DFT results

zinc-blende InN by the study of doping limits (r2SCAN, against HSE06's band edges) → p-type doping limit above the VBM 0.10 eV, n-type Fermi-level pinning position below the conduction band edge -2.44 eV
BaMgPF (space group P4/nmm) by the study of doping limits (r2SCAN, against HSE06's band edges) → p-type doping limit above the VBM 0.45 eV, n-type Fermi-level pinning position below the conduction band edge -0.29 eV, max(n-type doping limit below CBM, p-type doping limit above VBM) 0.45 eV
half-Heusler TiNiGe (space group No. 216) by the study of doping limits (r2SCAN+rVV10, against HSE06's band edges) → p-type doping limit above the VBM -0.24 eV, n-type Fermi-level pinning position below the conduction band edge -0.82 eV
SrBe2P2 (space group No. 164) by the study of doping limits (r2SCAN+rVV10, against HSE06's band edges) → p-type doping limit above the VBM -0.66 eV, n-type Fermi-level pinning position below the conduction band edge -0.22 eV
Na2Se2 (space group No. 194) by the study of doping limits (r2SCAN+rVV10, against HSE06's band edges) → p-type doping limit above the VBM -0.52 eV
BaY2Te4 (space group No. 62) by the study of doping limits (r2SCAN, against HSE06's band edges) → p-type doping limit above the VBM -0.53 eV, n-type Fermi-level pinning position below the conduction band edge -0.76 eV
Mg2HgZnS4 (space group I-42m) by the study of doping limits (r2SCAN, against HSE06's band edges) → p-type doping limit above the VBM 0.39 eV, n-type Fermi-level pinning position below the conduction band edge 0.07 eV
SnGe2Si2 (space group No. 12) by the study of doping limits (r2SCAN+rVV10, against HSE06's band edges) → p-type doping limit above the VBM -1.91 eV, n-type Fermi-level pinning position below the conduction band edge 0.04 eV
CdInAsTe (space group Pmn21) by the study of doping limits (r2SCAN+rVV10, against HSE06's band edges) → p-type doping limit above the VBM 0.10 eV, n-type Fermi-level pinning position below the conduction band edge -0.50 eV
Bi4ZnO9 (space group No. 13) by the study of doping limits (r2SCAN, against HSE06's band edges) → p-type doping limit above the VBM 1.34 eV
CsScO2 (space group No. 194) by the study of doping limits (r2SCAN, against HSE06's band edges) → p-type doping limit above the VBM 0.59 eV, n-type Fermi-level pinning position below the conduction band edge 1.85 eV
Sr2Mo3O8 (space group No. 160) by the study of doping limits (r2SCAN, against HSE06's band edges) → p-type doping limit above the VBM 0.41 eV, n-type Fermi-level pinning position below the conduction band edge 0.22 eV
CaLa2S4 (space group No. 122) by the study of doping limits (r2SCAN, against HSE06's band edges) → p-type doping limit above the VBM 1.51 eV, n-type Fermi-level pinning position below the conduction band edge 0.05 eV
InAlSb2 (space group No. 33) by the study of doping limits (r2SCAN+rVV10, against HSE06's band edges) → p-type doping limit above the VBM -0.70 eV, n-type Fermi-level pinning position below the conduction band edge -0.14 eV
half-Heusler TaIrSn by the study of doping limits (r2SCAN+rVV10, against HSE06's band edges) → p-type doping limit above the VBM -0.07 eV, n-type Fermi-level pinning position below the conduction band edge -0.18 eV
LaSe2 (space group P21/c) by the study of doping limits (r2SCAN, against HSE06's band edges) → p-type doping limit above the VBM -0.59 eV
CsYAc2Sb2Te2 (space group No. 166) by the study of doping limits (r2SCAN+rVV10, against HSE06's band edges) → p-type doping limit above the VBM 0.08 eV, n-type Fermi-level pinning position below the conduction band edge -0.90 eV
alpha-BiNbO4 by the study of doping limits (r2SCAN, against HSE06's band edges) → p-type doping limit above the VBM 1.38 eV
OsAsP (space group No. 31) by the study of doping limits (r2SCAN, against HSE06's band edges) → p-type doping limit above the VBM -0.35 eV, n-type Fermi-level pinning position below the conduction band edge -0.27 eV
KY3S5 (space group Cmcm) by the study of doping limits (r2SCAN+rVV10, against HSE06's band edges) → p-type doping limit above the VBM 0.83 eV, n-type Fermi-level pinning position below the conduction band edge -1.02 eV
PbSnO3 (space group No. 148) by the study of doping limits (r2SCAN+rVV10, against HSE06's band edges) → p-type doping limit above the VBM 0.77 eV
SnGe2O6 (space group P42/mnm) by the study of doping limits (r2SCAN+rVV10, against HSE06's band edges) → p-type doping limit above the VBM 0.54 eV, n-type Fermi-level pinning position below the conduction band edge -1.55 eV
Ba2HgWO6 (space group No. 87) by the study of doping limits (r2SCAN, against HSE06's band edges) → p-type doping limit above the VBM 1.42 eV, n-type Fermi-level pinning position below the conduction band edge 1.53 eV
BaHfSeS2 (space group No. 62) by the study of doping limits (r2SCAN, against HSE06's band edges) → p-type doping limit above the VBM -0.19 eV, n-type Fermi-level pinning position below the conduction band edge -0.33 eV